r²SCAN run on A15 V₃Pt [Pm3̄n], platinum-site lead, 1/8 substitution finished: energy of substitution = 2.86 eV
PBEsol run on Be2 F8 K2 Sr1 [R3̄m], beryllium-site boron, 1/8 substitution finished: energy of substitution = 4.90 eV
HSE06 run on Al2 Co3 Mo3 [R32], aluminum-site zinc, 1/8 substitution finished: energy of substitution = 0.85 eV
MS0 run on N1 Sn1 Y2 [P6₃/mmc], nitrogen-site oxygen, 1/8 substitution (remark: doubtful: it includes the strain energy of another functional's geometry) finished: energy of substitution = -2.29 eV
vdW-DF-cx run on K2 O3 Pb1 [Cmc2₁], lead-site bismuth, 1/6 substitution (remark: doubtful: it includes the strain energy of another functional's geometry) finished: energy of substitution = -0.02 eV
AM05 run on GeSi4C2 [Cm], As substituting for Si (site 5 of 8), 1 in 24 (remark: doubtful: it includes the strain energy of another functional's geometry) finished: energy of substitution = 0.20 eV
r²SCAN run on As4 Co1 Ni3 Y2 [C222], arsenic-site antimony (site 3 of 3), 1/12 substitution finished: energy of substitution = 0.68 eV
MS-B86bl run on KLi2AcBi2 [P-3m1], Pd substituting for Li, 1 in 8 (remark: doubtful: it includes the strain energy of another functional's geometry) finished: energy of substitution = 0.46 eV
HSE06 run on Mo3 Ta1 [P1̄], molybdenum-site niobium (site 3 of 4), 1/24 substitution (remark: doubtful: it includes the strain energy of another functional's geometry) finished: energy of substitution = 0.10 eV
HSE06 run on Hf2 Pt1 [Fd3̄m], hafnium-site zirconium (14-fold site), 1/16 substitution (remark: doubtful: it includes the strain energy of another functional's geometry) finished: energy of substitution = 0.06 eV
PBEsol+D3 run on CuPt-ordered InP₀.₅As₀.₅, indium-site gallium (next to 3 As and 1 P), 1/14 substitution (remark: doubtful: it includes the strain energy of another functional's geometry) finished: energy of substitution = -0.28 eV
PBEsol run on Al1 Li1 O2 [I4₁/amd], aluminum-site mercury, 1/10 substitution finished: energy of substitution = 9.86 eV
HSE06+D3(BJ) run on S6 Se4 Sn3 Ti2 [P3m1], selenium-site arsenic (site 1 of 4), 1/12 substitution (remark: doubtful: it includes the strain energy of another functional's geometry) finished: energy of substitution = 1.86 eV
HSE06 run on Cu1 Hg2 In1 S4 [Pmn2₁], indium-site silicon, 1/4 substitution (remark: doubtful: it includes the strain energy of another functional's geometry) finished: energy of substitution = 1.30 eV
PBEsol run on fcc Cu, substitutional cadmium dopant, 1/27 substitution (remark: doubtful) finished: energy of substitution = 0.43 eV
TM run on C15 TiCr₂, chromium-site molybdenum, 1/16 substitution finished: energy of substitution = 0.34 eV
HSE06 run on Pd2 Pt9 Ru1 [P4/mmm], platinum-site gold (site 1 of 4), 1/18 substitution (remark: doubtful: it includes the strain energy of another functional's geometry) finished: energy of substitution = 0.67 eV
r²SCAN run on La6Sn2NO [Fm-3m], Al substituting for Sn, 1 in 8 (remark: doubtful) finished: energy of substitution = 1.23 eV
HSE06 run on orthorhombic Ba₂SiO₄ [Pnma], silicon-site indium, 1/4 substitution finished: energy of substitution = 8.81 eV
HSE06 run on C4 Hf1 W3 [P1̄], tungsten-site niobium (site 2 of 2), 1/12 substitution (remark: doubtful: it includes the strain energy of another functional's geometry) finished: energy of substitution = -2.31 eV
r²SCAN run on Sc2 Sr1 Te4 [P2₁/m], strontium-site yttrium, 1/4 substitution finished: energy of substitution = 0.58 eV
rev-vdW-DF2 run on S2 Se2 Sn1 Zr1 [P1̄], tin-site gallium, 1/4 substitution (remark: doubtful: it includes the strain energy of another functional's geometry) finished: energy of substitution = 0.07 eV
WC run on Cu3NbS3Se [R3m], Mg substituting for Cu, 1 in 12 (remark: doubtful: it includes the strain energy of another functional's geometry) finished: energy of substitution = -0.17 eV
PBEsol+D3 run on As4 Ga1 In7 P4 [Pmm2], arsenic-site sulfur (next to 4 In), 1/8 substitution (remark: doubtful: it includes the strain energy of another functional's geometry) finished: energy of substitution = -0.59 eV
HSE06 run on Ge2 S2 Te1 [Cc], germanium-site indium (4-fold site), 1/12 substitution (remark: doubtful: it includes the strain energy of another functional's geometry) finished: energy of substitution = 0.24 eV
SevenNet-l3i5 (machine-learned potential) run on L10 NiFe [P4/mmm], iron-site aluminum, 1/16 substitution finished: energy of substitution = -0.91 eV
HSE06 run on As1 In4 N2 Sb1 [Pmm2], arsenic-site phosphorus, 1/4 substitution (remark: doubtful: it includes the strain energy of another functional's geometry) finished: energy of substitution = -0.15 eV
r²SCAN run on Ni1 Si1 Zr1 [P4/nmm], nickel-site copper, 1/8 substitution finished: energy of substitution = 0.58 eV
optB88-vdW run on X2-Y₂SiO₅, yttrium-site strontium (6-fold site), 1/8 substitution (remark: doubtful: it includes the strain energy of another functional's geometry) finished: energy of substitution = 4.01 eV
r²SCAN run on C1 N4 Ti8 [P4̄m2], titanium-site hafnium (site 4 of 4), 1/16 substitution finished: energy of substitution = 0.22 eV
PET-MAD-S 1.6 (machine-learned potential) run on beta′-Mg₉Si₅, magnesium-site antimony (11-fold site), 1/18 substitution finished: energy of substitution = 1.43 eV
HSE06 run on Ta3 W5 [Im3̄m], tantalum-site zirconium, 1/12 substitution finished: energy of substitution = 1.16 eV